We ran DFT-PBE on tetragonal ordered Sr0.5Ca0.5HfO3 (P4/mmm) and found that its calculated lowest direct band-gap energy E_dir is 3.893 eV.

When CsCl-type rhodium aluminide is calculated with DFT-PBE, the compression modulus is 197 GPa.

We ran PBE0@PBE on trigonal ordered W0.5Mo0.5S0.5Se1.5 (P3m1) (+2% biaxial strain parallel to (0001), zero out-of-plane strain) and found that its calculated lowest direct band-gap energy E_dir is 2.502 eV.

When orthorhombic HfV3Si8 (Amm2) is calculated with rSCAN, the cell volume per atom is 13.8 Å3/atom.

When monoclinic ordered HgS0.25Se0.75 (Cm) is calculated with DFT-PBEsol (remark: doubtful), the lattice parameter along the a axis is 15.91 Å.

When cubic InBSF4 (F-43m) is calculated with DFT-r2SCAN (remark: doubtful), the average DOS within approximately ±0.2 eV of the Fermi level is 0.051 states/eV per atom.

We ran PW91 on monoclinic Ta3Si3C5 (Cm) and found that its average DOS within approximately ±0.4 eV of the Fermi level is 0.185 states/eV per atom.

We ran PET-MAD-S 1.6 (machine-learned potential) on tetragonal ordered InP0.5Sb0.5 (P-4m2) (remark: without LO-TO splitting) and found that its top zone-centre optical mode is 279 cm⁻¹.

When a nanosheet of WTeSe is calculated with DFT (LDA) (remark: doubtful: it includes the strain energy of another functional's geometry), the ΔH_f is -0.27 eV atom⁻¹.

When monoclinic Hf6ZrN7 (C2/m) is calculated with LAK, the average DOS within approximately ±0.4 eV of the Fermi level is 0.296 states/eV per atom.

When CoPtNi2 (C2/m) is calculated with DFT-PBE, the average DOS within approximately ±0.2 eV of the Fermi level is 1.287 states/eV per atom, the mean Fermi speed is 2.523 10⁵ m/s, the spin polarization near E_F is -72.66 % and the largest local spin magnetic moment μ_spin is 1.760 μB.

When tetragonal Sr2HfSnO6 (P4/mmm) is calculated with DFT-PBEsol, the cell volume per atom is 13.6 Å3/atom.